We ran LAK + Boltzmann transport with a constant mean free path on HfRhGe (space group Pnma) (r2SCAN structure, axes b < a < c) (remark: not checked against measurements) and found that its transverse orbital magnetoresistance Δρ/ρ (averaged over three axes, with field times mean free path at 100 T nm) is 1.2 %, its transverse orbital magnetoresistance Δρ/ρ (averaged over three axes, with field times mean free path at 1000 T nm) is 30 %, its longitudinal orbital magnetoresistance Δρ/ρ (averaged over three axes, with field times mean free path at 100 T nm) is 0.52 % and its longitudinal orbital magnetoresistance Δρ/ρ (averaged over three axes, with field times mean free path at 1000 T nm) is 14 %.

When a N interstitial adjacent to a S-on-N substitution (N_i–S_N) in wurtzite gallium nitride (charge 0, Cs symmetry, local vibrational mode: the 3rd highest of 4, an asymmetric Ga-S-Ga stretch, in a phonon gap) is calculated with HSE06 at r2SCAN's lattice (remark: its lab check passed, but had no case like this), the harmonic wavenumber is 522 cm-1.

We ran r²SCAN on wurtzite Al0.75Sc0.25N with 8.33% La on the cation sublattice ((0001) film at +1% biaxial strain, one quasi-random Al32Sc12La4N48 cell, single domain) (remark: the same calculation in r2SCAN+rVV10 missed its lab check) and found that its piezoelectric constant d33,f of a clamped film (along its normal) is 11.09 pm/V.

When the gas-phase dissociation SiMeCl⁻ → SiCl + CH3⁻ is calculated with ωB97M-V//ωB97X-D3(BJ) (remark: not checked against measurements), the dissociation energy at 0 K is 3.87 eV.

When interstitial H in amorphous InGaZnO4 (cooling rate of 270 × 10¹² K/s) (168-atom sample no. 6) is calculated with r2SCAN + transition-state theory (remark: a learned potential made the glass; the activation energy is too high, to judge by measurements), the log10 of the defect's diffusivity in cm²/s (charge +1, at 100 °C) is -19.1, the log10 of the defect's diffusivity in cm²/s (charge +1, at 200 °C) is -15.5, the log10 of the defect's diffusivity in cm²/s (charge +1, at 300 °C) is -13.2 and the log10 of the defect's diffusivity in cm²/s (charge +1, at 400 °C) is -11.5.

When Zn on a lattice site adjacent to Zn on a lattice site (ZnSi–ZnSi) in silicon-I (charge +1, spin 1/2, about C2h symmetry, nucleus: Zn with 3 Si at 2.37 to 2.41 Å and 1 Zn at 2.77 Å, part of the defect, 2.37 Å from the atom with the most spin, mean of 2 alike) is calculated with PBEsol on HSE06 geometries (remark: probably depends on the cell's size; sensitive to the k-mesh; the isotropic part lacks core polarization), the isotropic ⁶⁷Zn hyperfine coupling a is -5.04 MHz and the axial ⁶⁷Zn hyperfine coupling b (A∥ = a + 2b) is 4.10 MHz.

When oxygen vacancy in amorphous mixed Ga–Zn oxide, metal ratio Ga:Zn = 5:1 (174-atom sample no. 8) is calculated with r²SCAN (remark: a learned potential made the glass; not checked against measurements), the long-range migration barrier from the deepest site (charge +2) is 1.83 eV.

We ran r²SCAN on an As-on-O substitution (AsO) in alpha-aluminum oxide (space group No. 167) (in its lowest form at each charge) (remark: the supercell may bias an open shell's anisotropy; not checked against measurements) and found that its slope of the formation energy with tensile biaxial strain in the (001) plane (charge 0) is -528 meV/%, its slope of the formation energy with tensile strain under uniaxial stress along [100] (charge 0, minimum over orientations) is -211 meV/% and its slope of the formation energy with tensile strain under uniaxial stress along [100] (charge 0, maximum over orientations) is -174 meV/%.